Calculated properties

[optB88-vdW//r2SCAN+rVV10] clean (100)-oriented TiN surface, reaction Ru(EtCp)2 → C14H17Ru* + H* (by C-H scission, on the surface's metal atoms; Ru(EtCp)2 = bis(ethylcyclopentadienyl)ruthenium) at a full inhibitor layer of trimethoxy(propyl)silane (bound by Si(nPr)(OMe)3 → SiC5H13O2* + CH3O*; 1.7 per nm²), less one molecule per cell,, simulation cell cross-section 1.78 nm² (remark: not checked against measurements; a higher saddle may lie on the way; from a constrained structure, not a true saddle; its electronic state is in doubt; other bonds change too): saddle-point energy relative to the isolated reactants = 0.12 eV, transition-state energy relative to the adsorbed state = 1.29 eV, transition-state energy difference between the inhibited and uninhibited surfaces (inhibited − uninhibited, each at its best site) = -0.09 eV
[dielectric-dependent range-separated hybrid r2SCAN] Bi_S point defect in suspended monolayer 1T-SnS2 (remark: a further charge may be stable): preferred charge state when the Fermi level lies at the middle of the band gap = 1 e, maximum stable charge state = 2 e, minimum stable charge state = -1 e
[r2SCAN+rVV10//rev-vdW-DF2] PH adsorbed on Si-terminated PtSi(011) (axes b < a < c) (remark: the same calculation in rev-vdW-DF2 missed its lab check): E_f (vs. PH3(g), H2(g)) = -0.67 eV
[a mean-field microkinetic model on optB88-vdW//rev-vdW-DF2 (worse than guessing on published processes)] thermally driven Mo ALD on Mo(110) with a dose of Mo(N(CH3)2)4 followed by a dose of B2H6, doses: 10 Pa for 2 s then 100 Pa for 10 s, with 5 s purges (remark: this model missed its lab check; the model has no sink for the precursor's carbon, so any that stays limits growth; saturation is unsure, as dense layers rebuild the surface; no growth of Mo, with solid BN favoured; that may be false, as this functional puts deposition too far uphill): net Mo gain per ALD cycle at a substrate temperature of 100 °C = 0.00 atoms/nm²
[rev-vdW-DF2] Ni(tmeda)Cl adsorbed on Ni-terminated δ-Ni2Si(100) (axes b < a < c), tmeda: tetramethylethylenediamine (remark: some starts fell apart, so it may be short-lived): net charge of the adsorbed species by Bader analysis = -0.21 e, adsorption-induced work function shift Δφ for a surface area of 1.57 nm² per adsorbate = -1.18 eV, highest harmonic wavenumber of the adsorbate = 3054 cm^-1
[DFT-r2SCAN] Ge (germanium), H–B defect pair (H_i–B_Ge), trigonal C_3v center with net charge 0, cell parameters taken from experiment: bond length r(B–H) at the defect centre (64-site cell, one-point Brillouin-zone sampling) = 1.300 angstrom, net integrated spin magnetization = 0 μB
[r2SCAN+rVV10] OH-terminated a-Ta2O5 with 0.8 HF/nm² adsorbed (rearranged structure), 1.27 nm^2 surface supercell (remark: from a provisional projection; one patch of a glass that a learned potential made): ⟨ICOHP⟩ of F–Ta bonds, added F bound to 1 Ta = -6.30 eV, ICOBI-derived mean bond order of F–Ta bonds formed by added F having 1 Ta in the first coordination shell = 0.72
[HISS] Cl-doped amorphous In-Zn-O (one Cl_O, In:Zn = 5:1), on a threefold-coordinated O site with In neighbors at 2.04, 2.11 and 2.15 Å in the pristine host (remark: a learned potential made the glass; not checked against measurements; one site in one model; includes a lasting rearrangement of the glass): Ec − ε(1+/1-) = -1.18 eV
[scalar-relativistic r2SCAN] neutral Ir atom interacting with a neutral Hg atom in vacuum, lowest electronic state found, positive when Hg carries the partial positive charge: dipole moment μ at an interatomic distance of 1.6 Å = 0.77 D, dipole moment μ at an interatomic distance of 1.8 Å = 0.75 D, dipole moment μ at an interatomic distance of 2 Å = 1.41 D, dipole moment μ at an interatomic distance of 2.2 Å = 0.20 D, dipole moment μ at an interatomic distance of 2.4 Å = 0.40 D, dipole moment μ at an interatomic distance of 2.6 Å = 0.59 D
[ωB97M-V//ωB97X-D3(BJ)] the gas-phase dissociation Si(OEt)2⁺ → Si(OEt)⁺ + OEt (remark: not checked against measurements; a structure keeps a stray imaginary mode): energy change on dissociation at 0 K = 2.31 eV
[r2SCAN+rVV10//rev-vdW-DF2] reaction of Rh(acac)2* with H* to form Rh(acac)* and Hacac* on the Rh(211) surface, Hacac: acetylacetone (enol), acac: acetylacetonate (remark: the same calculation in rev-vdW-DF2 missed its lab check; only an estimate, as no saddle converged; the slab's lower magnetic state isn't used): energy barrier measured from the isolated adsorbed reactants = 1.85 eV
[r2SCAN+rVV10] polar orthorhombic (Pca21) Hf0.5Zr0.5O2 with Ca on 3.12% of the cation sites and compensating vacancies on 1.56% of the O sites, (111) film, in-plane biaxial strain +3%, a single quasi-random Zr16Hf15CaO63 configuration, best (lowest) unconstrained path found for reversing P in 32 f.u. (remark: not checked against measurements; the saddle is unconfirmed): energy barrier for polarization reversal = 6.7 meV per formula unit
[LAK on r2SCAN geometries] amorphous In-Ga oxide (In:Ga = 3:1), O atom (bonded to 4 In; 2.47 Å from the defect) at interstitial H (charge +1; as a hydroxyl; nearest metals In at 2.7 Å, In at 2.8 Å, In at 2.8 Å, In at 3.0 Å and In at 3.0 Å) (remark: such values missed their lab check; a learned potential made the glass; includes a lasting rearrangement of the glass): ¹⁷O QCC (C_Q) = 2.52 MHz
[r2SCAN+rVV10] InMe3 adsorbed on bare monoclinic ZrO2(-111), 0.75 intact molecules per nm²: net charge of the adsorbed species by Bader partitioning = -0.01 e, shift in the local vacuum level above the surface upon adsorption = 0.02 eV
[HSE06-D3(BJ)//r2SCAN+rVV10] (0001) surface of β-Si3N4 with 6.0 OH and 6.0 NH groups per square nanometre, reaction O-H* + HfCp2Me2 → O-Hf(C5H5)Me2* + CpH (HfCp2Me2 = bis(cyclopentadienyl)dimethylhafnium), simulation cell cross-section 1.50 nm² (remark: r2SCAN+rVV10 missed its lab check on barriers; the slab has a lower form): transition-state energy relative to the adsorbed state = 1.82 eV, saddle-point energy relative to the isolated reactants = 1.04 eV
[DFT-r2SCAN] InGaZnO4 with an amorphous structure, In atom (bonded to 5 O; to 6 O without the defect; 2.35 Å from the defect) at an O vacancy (charge +2; the missing O was bonded to 2 In and 2 Zn; nearest metals Zn at 2.1 Å, In at 2.3 Å, In at 2.4 Å, Zn at 2.6 Å and Ga at 3.2 Å) (remark: not checked against measurements; a learned potential made the glass; without the cell's charged background, about 0.2 eV higher per unit of positive charge; with the core hole its sign may differ): initial-state ΔBE(In 1s) vs. the In mean in the defect-free film = 0.42 eV, In 1s binding energy shift in the initial-state approximation, relative to the same atom without the defect = 0.63 eV
[r2SCAN+rVV10] H2S adsorbed on aminated monoclinic HfO2(001), with 3.8 bridging NH2 and 3.8 bridging OH per nm², coverage 0.95 per nm², intact (remark: not checked against measurements; the surface is metastable, as it has a lower form): adsorption energy E_ads (negative = exothermic) = -0.53 eV
[DFT (LDA)] antipolar orthorhombic (Pbca) Hf0.5Zr0.5O2 with Sc on 6.25% of the cation sites and compensating vacancies on 1.56% of the O sites, clamped to the polar phase's (001) plane at -3% biaxial strain, in its own lowest orientation, one quasi-random Hf15Zr15Sc2O63 cell (remark: not checked against measurements): energy relative to the polar orthorhombic Pca2_1 film = -87.2 meV per formula unit
[ωB97X-D3(BJ)] gaseous GaCl2(OCH2CF3), name: dichloro(2,2,2-trifluoroethoxo)gallium: minimum center–ligand bond length r(Ga–Cl) = 2.105 angstrom, longest center-to-ligand Ga–Cl distance = 2.119 angstrom, r(Ga-O) = 1.793 angstrom, θ(Cl–Ga–Cl) = 122 deg, smallest Cl–Ga–O bond angle = 118 deg, widest angle at gallium between Ga–Cl and Ga–O bonds = 119 deg
[r2SCAN+rVV10] clean (110) surface of tungsten, reaction [C4H12NSi]* + Ta(NMe2)5 → NMe2* + [C4H12NSi]Ta(NMe2)4* (Ta(NMe2)5 = pentakis(dimethylamido)tantalum) at a full inhibitor layer of bis(dimethylamino)dimethylsilane (bound by SiMe2(NMe2)2 → SiC4H12N* + C2H6N*; 1.3 per nm²), simulation cell cross-section 1.48 nm² (remark: not checked against measurements; from a constrained structure, not a true saddle): saddle-point energy relative to the isolated reactants = 3.62 eV, transition-state energy relative to the adsorbed state = 4.36 eV
[PBEsol (partly with r2SCAN force constants) + T-matrix] 4H-SiC (P63mc), V on Si's site, 4H polytype, quasi-cubic (k) Si site, charge -1, 2 unpaired electrons (remark: not checked against measurements; the defect's scattering is probably a little low; a weak resonance can come from the cell's size; leaves out scattering by the defect's spin or reorientation; from a small supercell, whose images affect the defect strongly; sensitive to a small gap between the defect's levels): resonant frequency of phonon–defect scattering = 4.5 THz
[PBE0-D3(BJ)] gas-phase reaction SiF3(OiPr) → SiHF3 + Me2CO (remark: not checked against measurements): ΔH(298 K) of reaction = 165.2 kJ mol⁻¹, reaction entropy at 298 K and 1 bar = 167 J/(mol K)
[DFT-r2SCAN] amorphous In-Ga-O with In:Ga = 1:5, O atom (bonded to 4 Ga; to 3 Ga without the defect; 2.48 Å from the defect) at an O vacancy (charge 0; the missing O was bonded to 3 Ga; nearest metals Ga at 1.4 Å, Ga at 1.5 Å, Ga at 2.3 Å, Ga at 2.7 Å and Ga at 3.4 Å) (remark: not checked against measurements; a learned potential made the glass; includes a lasting rearrangement of the glass; with the core hole its sign may differ): initial-state ΔBE(O 1s) vs. the O mean in the defect-free film = 0.42 eV, O 1s binding energy shift in the initial-state approximation, relative to the same atom without the defect = 0.34 eV
[optB88-vdW//rev-vdW-DF2] IrSi (Pnma), (101) surface, outer planes as cut: Si/Ir2/Ir2/Si at depths of 0.0/0.2/1.9/2.1 Å, axes: 5.6 × 3.3 × 6.3 Å (remark: not checked against measurements): γ_surf (at mid-range chemical potentials) = 2.8 J/m2
[r2SCAN+rVV10//rev-vdW-DF2] Al(EtCp)I adsorbed on Al/Co-terminated CoAl(110) (remark: the same calculation in rev-vdW-DF2 missed its lab check; the slab's lower magnetic state isn't used): E_form using solid Al and CH4, HI and H2 gases as references = 3.35 eV
[CCSD(T)//ωB97X-D3(BJ)] PH2⁺ + F + 2e⁻ channel in electron ionization of gaseous PH2F (remark: not checked against measurements): 0 K thermochemical threshold energy = 14.50 eV
[r2SCAN-D4/SMD//B3LYP-D4] the aqueous cleavage of the Si-O bond of Si(OSiH3)2(OH)-OSiH3 (a cluster model of SiO2) by HCl, 3 further explicit waters, etchant at 1 mol/L, its parts already together, an alternative to the lowest path found, associative path (remark: this method missed its lab check): activation free energy at 25 °C (largest rise from the reactants or any earlier minimum) = 99.5 kJ mol⁻¹
[PBE0-D3(BJ)//ωB97X-D3(BJ)] electron-impact fragmentation of TiCl3(OH) gas into the positive ion TiCl3⁺ and the negative ion OH⁻ (remark: not checked against measurements): 0 K thermochemical threshold energy = 11.65 eV
[harmonic transition-state theory on RPBE//rev-vdW-DF2] the reaction CCHCHCHC* → CCHCCHC* + H* on Ru(0001): log10 of the rate constant of the forward reaction in s⁻¹ at 200 °C = 1.3, log10 of the rate constant of the forward reaction in s⁻¹ at 300 °C = 3.4, log10 of the rate constant of the forward reaction in s⁻¹ at 400 °C = 4.9, log10 of the reverse reaction rate per site in s⁻¹ at unit coverages and 300 °C = 8.0
[RPBE on rescaled r2SCAN geometries] hexagonal WC (tungsten carbide) (P-6m2), freestanding 0.43 nm (0001) film, 3-atomic-layer slab with two W-terminated surfaces (remark: this method missed its lab check on elements' work functions): work function = 4.74 eV
[r2SCAN-D4//ωB97X-D3(BJ)] the gas-phase dissociative electron attachment e⁻ + TiCl3Br → TiCl3 + Br⁻ (remark: not checked against measurements): 0 K thermochemical threshold energy = 0.19 eV
[PBEsol on HSE06 geometries] diamond cubic Si (Fd-3m), interstitial C, charge +1, spin 1/2, about C2v symmetry, nucleus: Si with 4 Si at 2.34 to 2.36 Å, 3.29 Å from the atom with the most spin, mean of 4 alike (remark: another electronic state than HSE06's; the isotropic part lacks core polarization): ²⁹Si isotropic hf coupling (Axx + Ayy + Azz)/3 = -10.6 MHz, ²⁹Si anisotropic hyperfine parameter b (with A∥ = a + 2b) = -3.22 MHz